Simulation summary

Task: estimate the HSE06 result for the zirconium–fluorine complex (ZrAl–FO) in alpha-Al₂O₃ [R3̄c] (charge -1, spin 1/2, about C1 symmetry, nucleus: Al with 5 O at 1.89 to 2.05 Å, 3.06 Å from the atom with the most spin) (remark: the isotropic part lacks core polarization).
Answer: smallest-magnitude principal value of the ²⁷Al hyperfine tensor -31.7 MHz, ²⁷Al principal hyperfine constant A_ii (middle in magnitude) -37.7 MHz and largest-magnitude principal value of the ²⁷Al hyperfine tensor -42.0 MHz

Task: estimate the HSE06 result for the sulfur–oxygen complex (SN–ON) in w-AlN (charge +1, spin 1/2, about C1 symmetry, nucleus: Al with 4 N at 1.88 to 1.91 Å, 3.25 Å from the atom with the most spin) (remark: this charge is never the stable one; the isotropic part lacks core polarization).
Answer: smallest-magnitude principal value of the ²⁷Al hyperfine tensor 27.3 MHz, ²⁷Al principal hyperfine constant A_ii (middle in magnitude) 27.4 MHz and largest-magnitude principal value of the ²⁷Al hyperfine tensor 31.8 MHz